DFT results

gaseous [InH2Me]2 | PBE0-D3(BJ) | minimum In-H distance from the central atom to a ligand: 1.714 Å | longest center-to-ligand In-H distance: 1.951 Å | coordination bond length In-C, central atom to ligand: 2.142 Å | IAO charge on the central In: 0.64 e | net atomic charge of the central indium atom by Bader partitioning: 1.15 e | through-space distance between the two central atoms: 2.954 Å
gaseous InH3(AsH3)⁺, doublet, in loosely held pieces, cation of: (arsine)trihydridoindium | ωB97X-D3(BJ) | shortest In–H distance: 1.733 Å | In–As distance: 2.755 Å